Calculated properties

Crystal & Space group & Case & Functional & Remark & Result & measured \\
\hline
TiCuAl$_{2}$ & #44 & - & PBE & - & longest Cu–neighbour distance in the first coordination sphere 2.889 Å & - \\
CoPdNi$_{2}$Si$_{8}$ & #8 & biaxially strained by +1.6% in the (010) plane & LDA & - & near-Fermi-level density of states (DOS, window half-width ≈ 0.4 eV) 0.244 states/eV per atom & - \\
Rb2HfF6 & P-3m1 & - & HSE03 & - & calculated E$_{g}$ (direct) 8.950 eV & - \\
GeSi$_{3}$O$_{8}$ & #12 & (001)-plane biaxial strain: +1%, cell clamped out of plane & PET-OMat-S (machine-learned potential) & - & ΔE vs. the undeformed cell 3.403 meV atom⁻¹; avg. in-plane stress (+ = tension) 6.351 GPa & - \\
BiSbSTe$_{2}$ & #6 & - & PBEsol & doubtful: the gap is so narrow that the bands may be inverted & directionally averaged hole effective mass (harmonic mean) 0.107 m₀ & - \\
InGaAlSb3 & Imm2 & - & LDA & - & volume per atom 30 Å^3/atom & - \\
Zr$_{2}$Ti$_{2}$Si$_{3}$Ge & #6 & biaxially strained by +2.4% in the (100) plane & PBE & - & volume per atom 17 Å^3/atom & - \\
Mn$_{2}$PBr & #8 & +2% strain applied along the [100] axis & PBE & - & volume per atom 20 Å^3/atom & - \\
Cs$_{4}$InNbBr$_{12}$ & #166 & +0.8% strain applied along the [11$\bar{2}$0] axis & PBEsol & doubtful & electron effective mass 2.46 m₀ & - \\
Nb & - & - & PBEsol & - & near-Fermi-level density of states (DOS, window half-width ≈ 0.2 eV) 1.478 states/eV per atom; average electron speed at the Fermi level 5.736 10⁵ m/s & - \\
GaIn$_{3}$As$_{4}$ & #25 & - & PBE & - & volume per atom 28 Å^3/atom & - \\
IrCu$_{3}$ & #65 & external pressure of 4 GPa & optB88-vdW & - & near-Fermi-level density of states (DOS, window half-width ≈ 0.2 eV) 0.543 states/eV per atom; average electron speed at the Fermi level 5.319 10⁵ m/s & - \\
CaCdNi4O8 & F-43m & - & PBEsol & - & calculated bandgap 0.0 eV & - \\
AlGa2PAs2 & Imm2 & - & PET-OMAD-S (machine-learned potential) & - & volume per atom 22 Å^3/atom & - \\
TaSbO$_{5}$ & #6 & (100)-plane biaxial strain: +1.6%, cell clamped out of plane & LDA & - & ΔE vs. the undeformed cell 9.788 meV atom⁻¹; avg. in-plane stress (+ = tension) 7.543 GPa & - \\
ε-ZrH$_{2}$ & #139 & - & PBEsol & - & ρ$_{0λ}$ within the basal plane 20.27 10⁻¹⁶ Ω m²; ρλ along the c-axis 18.23 10⁻¹⁶ Ω m² & - \\
TmSm$_{2}$Co$_{2}$Al$_{9}$ & #71 & - & PBE & - & volume per atom 18 Å^3/atom & - \\
YScInN$_{3}$ & #156 & biaxially strained by +0.8% in the (10$\bar{1}$0) plane & PBE0 & - & calculated E$_{g}$ (direct) 3.863 eV & - \\
Ni4SiGe3 & Pm & at 1.5 GPa & PBE & - & calculated bandgap 0.0 eV & - \\
ZrSSe & - & two-dimensional (2D) nanosheet & rSCAN & - & calculated bandgap 1.1 eV & - \\
W$_{2}$Ti$_{2}$S$_{7}$Se & #6 & - & rev-vdW-DF2 & doubtful: it includes the strain energy of another functional's geometry & ΔH$_{f}$ -1.0 eV per atom & - \\
SnGeSSe & #26 & - & HSE03 & - & calculated bandgap 0.9 eV & - \\
WMo3S6Se2 & Cm & +4.5% biaxial strain in the (100) plane, other dimensions held & r2SCAN+D3(BJ) & - & mean nearest-neighbour distance 2.455 Å; minimum first-shell distance around W 2.432 Å; longest W–neighbour distance in the first coordination sphere 2.557 Å & - \\
GeS & #62 & in the GeSe lattice & rev-vdW-DF2 & - & calculated bandgap 1.4 eV & unstrained GeS (Pnma): band gap = 1.6 eV \\